Calculated properties

AlN (101̄0) face with all top aluminum sites singly occupied by OH and all top nitrogen sites singly occupied by hydrogen, Cl atom (bonded to Si; one of 4 alike) of intact adsorbed SiCl4, 1.08 nm⁻² coverage by r²SCAN ΔSCF on r²SCAN+rVV10 geometries (remark: its lab check passed, but had no case like this; the surface is metastable, as it has a lower form; at best metastable, as a reacted form is lower) -> Cl 2p3/2 BE (vs. E_vac of the adsorbate-free surface, one-point calibration to experiment) 203.16 eV
a-In-Ga-Zn-O (In:Ga:Zn = 2:1:2) containing an H_i defect, 161-atom model no. 6 by r²SCAN + transition-state theory (remark: a learned potential made the glass; the activation energy is too high, to judge by measurements) -> log10 diffusion coefficient (cm²/s) of the defect with charge +1 at T = 100 °C -16.9, log10 diffusion coefficient (cm²/s) of the defect with charge +1 at T = 200 °C -13.6, log10 diffusion coefficient (cm²/s) of the defect with charge +1 at T = 300 °C -11.4, log10 diffusion coefficient (cm²/s) of the defect with charge +1 at T = 400 °C -9.9
monoclinic As₂Se₃ [P2₁/c, #14], substitutional cadmium on the arsenic site (Cd_As), site 4e (3 × Se, mean bond length 2.42 Å) by HSE06 (remark: not checked against measurements) -> trap level Et − Ev (+1/-1) 0.69 eV, trap depth Ec − Et (+1/-1) 1.35 eV
Ca/Nb co-doped tetragonal ZrO₂ (P42/nmc) with 6.25% Ca and 12.5% Nb on the cation sites, unstressed, disorder represented by a single Zr₂₆Nb₄Ca₂O₆₄ quasirandom cell by LDA (remark: the same calculation in r2SCAN+rVV10 missed its lab check; the cell is held, and may deform if free; linear only in small fields; functionals disagree widely) -> ⟨ε^S⟩, static relative permittivity 42.6, ε_min^S (static, smallest principal value) 24.2, intermediate principal component of the static permittivity tensor (clamped) 50.6, largest principal static εr at constant strain 53.1
a-InGaZnO (In:Ga:Zn = 5:1:6), O atom (bonded to 4 In; to 3 In and 1 Zn without the defect; 2.38 Å from the defect) at an O vacancy holding one H (charge -1; as H on metal; the missing O was bonded to 3 In and 1 Zn; nearest metals Zn at 1.7 Å, In at 1.9 Å, In at 2.7 Å, Zn at 3.1 Å and In at 3.2 Å) by r2SCAN (remark: not checked against measurements; a learned potential made the glass; metals trap two of the electrons, and in HSE06 such forms are almost never as stable as charge +1; without the cell's charged background, about 0.2 eV higher per unit of positive charge; with the core hole its sign may differ) -> O 1s binding energy shift in the initial-state approximation, relative to the O mean in the pristine film 0.32 eV, defect-induced initial-state shift in the O 1s binding energy of the same atom 0.08 eV
bare GaN(10-10), reaction Si2Cl6 → SiCl3* + SiCl3* (dissociative adsorption; SiCl3 = trichlorosilyl), simulation cell of area 0.99 nm² by r²SCAN+rVV10 -> highest occupied level of the slab relative to the vacuum level before the reaction -5.87 eV, position of the initial slab's lowest empty electronic state relative to E_vac -3.95 eV, energy of the slab's highest occupied state with respect to vacuum after reaction and desorption of any gaseous byproduct -5.94 eV, E_LUMO of the reacted slab vs. vacuum (any gas-phase product removed) -3.97 eV
amorphous Ga-Zn oxide (Ga:Zn = 2:1), Zn atom (with a share of the trapped electrons; neighbours O at 1.96 and 2.08 Å; nearest metal Zn at 2.31 Å; 3.88 Å from the defect) at interstitial H (charge -1; as a hydroxyl; nearest metals Ga at 2.5 Å, Zn at 2.5 Å, Zn at 2.5 Å, Zn at 2.6 Å and Ga at 2.7 Å) by HSE06 ΔSCF on r²SCAN geometries (remark: not checked against measurements; a learned potential made the glass; metals trap two of the electrons; includes a lasting rearrangement of the glass; without the cell's charged background, about 0.2 eV higher per unit of positive charge) -> ΔBE(Zn 2p) relative to the Zn mean in the defect-free film -0.32 eV
diamond cubic Si, substitutional gallium atom neighboring the chromium interstitial (Ga_Si–Crᵢ), charge 0, spin 5/2, about C3v symmetry, nucleus: Cr with 9 Si at 2.50 to 2.76 Å and 1 Ga at 2.51 Å, part of the defect and with the most spin by r²SCAN on HSE06 geometries -> N↑ − N↓ in the atom's Voronoi cell 3.739 electrons
single Bi adatom on bare CoSi2(111), ending in a Si-Co-Si trilayer by r²SCAN+rVV10 -> minimum adatom–Si distance in the ground-state adsorption geometry 2.82 Å, adatom z coordinate at its ground-state site, with the clean surface's topmost atom at z = 0 1.58 Å, Bader charge at the most stable site 0.42 e, Hirshfeld spin moment (absolute value) of the adsorbed atom at its global-minimum adsorption site 0.00 μ_B
interstitial O near the interface of a-SiO₂ on a-InGaZnO₄ (interface model 2), 5.2 Å from interface 2 in a-InGaZnO₄, bonded to 1 O for q = +2 and to 1 Si + 2 Zn for q = -2 by TASK (remark: one site in one model; the glass itself may hold the carrier; the defect moves or rebonds away from this site; its depth differs with its charge; the same calculation in HSE06 missed its lab check) -> thermodynamic charge-state transition energy (+1/0) measured from the valence band top of amorphous InGaZnO₄ 0.23 eV, thermodynamic charge-state transition energy (0/-2) measured from the valence band top of amorphous InGaZnO₄ 0.33 eV
a-InGaZnO (In:Ga:Zn = 1:3:6), O atom (neighbours Ga at 1.86 Å (which has 4 O), Ga at 1.88 Å (4 O), Zn at 2.02 Å (4 O), Zn at 2.18 Å (4 O); H at 2.25 Å; 2.25 Å from the defect) at interstitial H (charge -1; as H on metal; nearest metals Zn at 1.7 Å, Ga at 1.9 Å, Zn at 2.1 Å, Ga at 2.4 Å and Zn at 2.9 Å) by r2SCAN (remark: not checked against measurements; a learned potential made the glass; usually not the lowest form at this charge; without the cell's charged background, about 0.2 eV higher per unit of positive charge; with the core hole its sign may differ) -> O 1s binding energy shift in the initial-state approximation, relative to the O mean in the pristine film 0.63 eV, defect-induced initial-state shift in the O 1s binding energy of the same atom -0.52 eV
pristine tungsten (110) surface, one impact of a neutral 75 eV Ar atom, 0° incidence, aimed 0.1 Å from the midpoint of the widest opening between the uppermost atoms, line of flight 1.57 Å from a top-layer W atom and 1.73 Å from a second top-layer W atom, T_slab = 0 K by r²SCAN molecular dynamics (remark: one trajectory, not a mean) -> maximum depth d_max of Ar below the topmost host atom (negative above it) 1.79 Å, minimum projectile–W separation during the impact 1.32 Å, max. recoil KE of any W slab atom 26.19 eV
AlV₂C [P6₃/mmc, #194], interstitial niobium diffusion by r2SCAN -> Nb magnetic moment in the lowest-energy configuration 0 μ_B, ground-state relaxation volume 20.9 Å³, shortest Nb–C interatomic distance in the most stable configuration 2.13 Å, shortest Nb–Al interatomic distance in the most stable configuration 2.72 Å
gaseous S(OH)2, name: dihydroxosulfur by binary-encounter-Bethe (BEB) theory on G0W0 levels//ωB97X-D3(BJ) (remark: not checked against measurements) -> total ionisation cross section σ_ion for 10 eV electrons 0.0932 Å², total ionisation cross section σ_ion for 12 eV electrons 0.410 Å², total ionisation cross section σ_ion for 15 eV electrons 1.10 Å², total ionisation cross section σ_ion for 20 eV electrons 2.55 Å², total ionisation cross section σ_ion for 30 eV electrons 4.82 Å², total ionisation cross section σ_ion for 50 eV electrons 6.88 Å²
4H-SiC, substitutional boron on the silicon site neighboring substitutional phosphorus on the silicon site (B_Si–P_Si), 4H polytype, charge 0, Cs symmetry, local vibrational mode: the 3rd highest of 3 found about its light atoms, in a phonon gap by RPBE at r²SCAN's lattice (remark: its lab check passed, but had no case like this; the defect has a further local mode, which wasn't calculated) -> harmonic wavenumber ν̃ 700 cm-1
ferroelectric o-phase (Pca21) Hf₀.₅Zr₀.₅O₂ (001) layer between two grounded O-terminated RuO₂ (100) contacts, 8 cation planes thick, ordered alloy, rutile RuO2 strained to fit the film, abrupt single-domain model, polarization counted from cubic fluorite, with 1 O added for each outermost cation at its top interface, polarized away from the top interface by LDA on r²SCAN+rVV10 geometries (remark: the same calculation in HSE06 missed its lab check; sensitive to spin) -> EC − EF at the interface that the polarisation points away from 3.37 eV, EC − EF at the interface that the polarisation points towards 1.68 eV, hole injection barrier at the electrode from which the polarization points away 0.62 eV, hole barrier Φh at the interface with positive bound polarization charge 2.31 eV
α-cristobalite SiO₂(101) with a single-silanol density of 4.9 nm⁻², loss peak (mostly the O-H stretch of OH bonded to Si) in the infrared difference spectrum (after less before, reacting groups only, field normal to the surface, 20 cm-1 line width) of the step O-SiMe3* + Sn(NMe2)4 → O-Sn(NMe2)3* + SiMe3(NMe2) (earlier: SiMe3(NMe2) binds at O-H and loses NMe2 as HNMe2), simulation cell of 1.6 nm² by r²SCAN+rVV10 (remark: such values missed their lab check in r2SCAN+rVV10; the product may have lower forms) -> band position (harmonic approximation) 3783 cm-1
reaction Si2H6* → 2 SiH3* on Si-terminated tetragonal WSi2(112) precovered with 9.6 CO per nm², A = 1.24 nm² by r²SCAN+rVV10//rev-vdW-DF2 (remark: the same calculation in rev-vdW-DF2 missed its lab check on clean surfaces' barriers; the surface itself rearranges; the layer rearranges into a lower form than its reference; an adsorbed state may be short-lived; the layer has a lower arrangement that the search missed; the saddle has no imaginary mode on a rigid slab; counts from the reactant's rearranged layer; the top may be too high, as its layer is in a higher form than the reactant's; the search may have missed a lower arrangement of the layer; may include a further rebuilding of the surface; the layer is metastable; DFT didn't follow the whole path) -> forward activation barrier from the adsorbed reactant 1.84 eV
thermal ALD of Mo5Si3 on Si-terminated Mo5Si3(110) from MoOCl4, then SiH4, then H2, doses: 10 Pa for 2 s then 100 Pa for 10 s then 100 Pa for 10 s, with 5 s purges by a mean-field microkinetic model on RPBE//rev-vdW-DF2 (worse than guessing on published processes) (remark: this model missed its lab check; saturation is unsure, as dense layers rebuild the surface; etching; that may be false, as this functional puts deposition too far uphill; the amount may depend on the film's assumed reach; etching may be this functional's error) -> net Mo atom uptake per ALD cycle at 300 °C -2.2 atoms/nm², net Si atom uptake per ALD cycle at 300 °C -1.3 atoms/nm², net Mo atom uptake per ALD cycle at 400 °C -9.4 atoms/nm², net Si atom uptake per ALD cycle at 400 °C -5.6 atoms/nm²
α-Al₂O₃, substitutional germanium on the aluminum site neighboring substitutional hafnium on the aluminum site (Ge_Al–Hf_Al), in the q = 0 charge state by r2SCAN (remark: such values missed their lab check) -> average change in oxygen 1s binding energy from its perfect-crystal value for 3 atoms 1.9 Å from the defect center (initial-state approximation) -0.61 eV, average change in oxygen 1s binding energy from its perfect-crystal value for 3 atoms 2.6 Å from the defect center (initial-state approximation) 0.63 eV, average change in oxygen 1s binding energy from its perfect-crystal value for 3 atoms 3.0 Å from the defect center (initial-state approximation) -0.11 eV
a shorted capacitor of wurtzite Al0.75Y0.25N (0001) between Zr(0001) electrodes, 8 cation planes thick, ordered alloy with zigzag chains of the rarer cation, hcp Zr strained to fit the film, single domain by HSE06 band edges on the r²SCAN+rVV10 line-up (remark: this method missed its lab check; an interface reacted; a band edge is near the Fermi level in r2SCAN+rVV10, so carriers may spill into the film) -> EC − EF at the interface that the polarisation points away from 0.31 eV, EC − EF at the interface that the polarisation points towards 1.54 eV, hole injection barrier at the electrode from which the polarization points away 3.72 eV, hole barrier Φh at the interface with positive bound polarization charge 2.48 eV
H interstitial near the o-HfO₂(100)/a-Al₂O₃ interface, 3.6 Å from interface 1 in a-Al₂O₃, bonded to 1 O for q = +1 and to 2 Al for q = -1 by HSE06 (remark: one site in one model; a metastable level; this method missed its lab check; includes rebonding) -> optical charge transition level from 0 to -1 with respect to the VBM of orthorhombic-phase HfO₂, positive upward 5.16 eV, lattice relaxation energy following the vertical 0 → -1 transition 2.77 eV, optical charge transition level from -1 to 0 with respect to the VBM of orthorhombic-phase HfO₂, positive upward 0.41 eV, lattice relaxation energy following the vertical -1 → 0 transition 1.98 eV, configuration-coordinate difference ΔQ between the 0 and -1 charge states 5.8 amu^½ Å
a-InGaZnO₄ (6.9 OH/nm²), N atom (in C8H20N2OTa; bonded to 2 C and Ta) of the adsorbed product of the step O-Ta(NtBu)(NEt2)2* + H2O → O-Ta(NtBu)(NEt2)(OH)* + HNEt2 (earlier: Ta(NtBu)(NEt2)3 binds at O-H and loses NEt2 as HNEt2), 0.86 nm⁻² coverage by HSE06 ΔSCF on r²SCAN+rVV10 geometries (remark: not checked against measurements; one small patch, and a learned potential made the glass; the surface is metastable, as it has a lower form; the product may have lower forms) -> N 1s core-level shift relative to N bonded to 2 C and Ta in gas-phase Ta(NtBu)(NEt2)3 -0.81 eV
ScF3(100) at its fivefold site, ligand transfer F* + SiHCl(CH3)2 → Cl* + SiHF(CH3)2, which hands Cl to a top Sc atom (originally bonded to 5 F), 1.62 nm² cell by RPBE//r²SCAN+rVV10 (remark: r2SCAN+rVV10 missed its lab check on barriers; a lower path may exist; a more strongly bound state lies off this path) -> effective activation energy Ea,eff (largest uphill climb from any state to a later one, desorption included) 0.88 eV
isolated Cu adatom on Al(111) whose top layer contains Ru at a fraction of 1/4 by r²SCAN+rVV10 (remark: not checked against measurements; the adatom is metastable, as it's lower once it enters or rearranges the surface; a lower route may have been missed; the adatom is partly embedded, or the surface buckles under it; the added element's arrangement is assumed) -> energy barrier for the exchange mechanism with a surface atom 0.412 eV
interfacial Sb in the Cu(111)/N-TiN(111) coincidence interface (N-terminated TiN), substituting for Cu 0.8 Å from the interface plane, one solute atom per 0.66 nm², matched at 4:3 surface cells, rotated by 30°, TiN strained by -2.4% and -2.4% by r2SCAN (remark: not checked against measurements; an idealized interface, with no sites tried inside the TiN) -> ΔE_seg (bulk Cu substitutional reference, negative = exothermic segregation) 0.97 eV
gaseous Ru(vtms)(CO)4, name: tetracarbonyl(vinyltrimethylsilane)ruthenium by binary-encounter-Bethe (BEB) theory on G0W0 levels//ωB97X-D3(BJ) (remark: not checked against measurements) -> total ionisation cross section σ_ion for 70 eV electrons 36.3 Å², total ionisation cross section σ_ion for 100 eV electrons 35.7 Å², total ionisation cross section σ_ion for 200 eV electrons 28.9 Å², total ionisation cross section σ_ion for 500 eV electrons 17.3 Å², total ionisation cross section σ_ion for 1000 eV electrons 10.5 Å²
In-Ga-O in the amorphous phase (In:Ga at. ratio 3:1), O atom (bonded to 4 In; to 3 In and 1 Ga without the defect; 3.54 Å from the defect) at interstitial H (charge -1; as a hydroxyl; nearest metals Ga at 2.3 Å, In at 2.4 Å, Ga at 2.6 Å, In at 2.6 Å and In at 3.4 Å) by r2SCAN (remark: such values missed their lab check; a learned potential made the glass; it may ionize in a larger cell; metals trap two of the electrons, and in HSE06 such forms are almost never as stable as charge +1) -> ¹⁷O C_Q -2.76 MHz, electric field gradient asymmetry parameter 0.54
HCOOH adsorption on chlorinated monoclinic HfO₂(1̄11) bearing 2.3 μ1-Cl and 6.9 μ2-Cl per nm², intact molecule, surface coverage 0.76 nm^-2 by rev-vdW-DF2//r²SCAN+rVV10 (remark: not checked against measurements) -> binding energy to the surface (negative if bound) -0.39 eV
an O vacancy with added 2 H near the interface of Al2O3 on Al0.25Ga0.75N(0001), 0.8 Å into the amorphous Al2O3 from interface 1, the Ga face, (0001), of Al0.25Ga0.75N against Al2O3 by r2SCAN (remark: one site in one model; a nearby site is lower; a lower state of another sort isn't counted; a lower structure may be missing; not checked against measurements) -> passivation reaction energy relative to H₂ molecules, with the Fermi level at Al₀.₂₅Ga₀.₇₅N midgap (negative if exothermic) -0.20 eV
AlFI₂* → AlI₂* + F* on the Al-terminated D0₂₃ ZrAl₃(110) surface by harmonic transition-state theory on rev-vdW-DF2 (remark: this method missed its lab check on barriers) -> lg(k_fwd/s⁻¹) at 200 °C 8.3, lg(k_fwd/s⁻¹) at 300 °C 9.1, lg(k_fwd/s⁻¹) at 400 °C 9.7, log10 kb (s⁻¹ per site, unit coverages) at 300 °C 10.4, base-10 logarithm of the reactive sticking coefficient at 300 °C 0.0
single platinum adatom on titanium (0001) subjected to 1.5% in-plane biaxial compression by RPBE (remark: not checked against measurements) -> hopping barrier along the easiest diffusion direction 0.236 eV